Computed values

A surface O atom (bonded to H and Si, and to Mg of the adsorbate; donating an H bond to Cl; level with the adsorbate-free surface's top heavy atom; one of 2 alike) beside the adsorbed product of the step Mg-O-H* + HfCl4 → Mg-O-HfCl3* + HCl (earlier: MgCp2 binds at O-H and loses Cp as CpH, then H2O replaces the grafted group's Cp with OH, releasing CpH) on OH-terminated α-cristobalite SiO2(101) bearing 4.9 single Si–OH groups per square nanometer (coverage 0.61 per nm²) was studied in r2SCAN ΔSCF on r2SCAN+rVV10 geometries (remark: its lab check passed, but had no case like this; the product may have lower forms), where its O 1s XPS peak position on a binding-energy scale zeroed at the adsorbate-free surface's vacuum level and calibrated with one measured line equals 539.12 eV, its oxygen 1s core-electron binding energy shift (ΔCEBE) from the same level in the substrate equals 1.15 eV, its ΔBE_initial(O 1s) vs. substrate peak equals 0.84 eV and its core-hole screening contribution to the O 1s BE shift relative to the substrate signal equals 0.31 eV. An O atom (bonded to 2 In, 1 Ga and 1 Zn; 2.64 Å from the defect) at interstitial H (charge -1; as H on metal; nearest metals In at 1.8 Å, In at 1.8 Å, Ga at 2.7 Å, Ga at 3.1 Å and In at 3.2 Å) in amorphous InGaZnO4 was studied in LAK on r2SCAN geometries (remark: such values missed their lab check; a learned potential made the glass; usually not the lowest form at this charge; the sign means little, as η is near 1), where its ¹⁷O C_Q equals 1.26 MHz.